According to EAM (force field), AuCu2 (No. 227) has a lowest zone-centre optic mode frequency (negative when imaginary) of 26.48 cm⁻¹.

At the PBEsol level, In3Al3N2As4 (No. 156) (at a pressure of 1.5 GPa) shows a cell parameter a of 3.827 angstrom, a length of lattice vector c of 19.35 angstrom, a volumetric mass density of 5.095 g/cm³, a mean nearest-neighbour distance of 2.273 angstrom, a distance from aluminum to the closest atom in its first coordination shell of 1.875 angstrom and a longest center-to-vertex distance in the Al coordination polyhedron of 2.446 angstrom.